Formula & Symmetry & expt. & Method & Cohesive energy [eV/atom] \\
\hline
Be4SiC3N8 & No. 5 & - & AFQMC & 5.525 \\
KAgC2 & No. 123 & - & AFQMC & 4.377 \\
PbSnS2 & Amm2 & - & AFQMC & 3.720 \\
AlPSSe3 & No. 1 & - & AFQMC & 3.523 \\
NiAs-type magnesium oxide & No. 194 & MgO (Fm-3m): cohesive energy = 1000 kJ/mol (enthalpy of atomization) & AFQMC & 5.035 \\
CsAsSTe & No. 160 & - & AFQMC & 2.780 \\
Se & R-3 & Se (P3121): cohesive energy = 227.2 kJ/mol (sublimation enthalpy at 298 K) & AFQMC & 2.590 \\
Sr2BiI & No. 166 & - & AFQMC & 3.278 \\
α-AgGaO2 & R-3m & - & AFQMC & 4.255 \\
Ba2AuAs & No. 225 & - & AFQMC & 3.614 \\
KBrCl2 & No. 166 & - & AFQMC & 2.382 \\
CuAuI2 & No. 115 & - & AFQMC & 2.590 \\
SrHOBr & No. 156 & - & AFQMC & 4.239 \\
lithium azide & No. 12 & - & AFQMC & 4.098 \\
Ba2SeTe & No. 166 & - & AFQMC & 4.423 \\
KTlS & No. 156 & - & AFQMC & 2.896 \\